DFT results

## bare GaN(10-10), Cl atom (bonded to Ga of the surface) of reacted Si2Cl6 (split into Cl4Si2 (on Ga and N) and 2 × Cl (on Ga)), coverage 1.01 per nm²
HSE06 ΔSCF on r2SCAN+rVV10 geometries results
remark: its lab check passed, but had no case like this; other products may be lower
Cl 2p3/2 core ionization energy (relative to the vacuum level of the surface with no adsorbate, calibrated using one experimental peak): 202.69 eV

## bixbyite In₂O₃, N_O, charge +2, spin 1/2, about C1 symmetry, nucleus: In with 5 O at 2.09 to 2.19 Å, 3.45 Å from the atom with the most spin
PBEsol on HSE06 geometries results
quadrupolar coupling constant C_Q of ¹¹⁵In: 276 MHz
Voronoi spin population of the atom: 0.001 electrons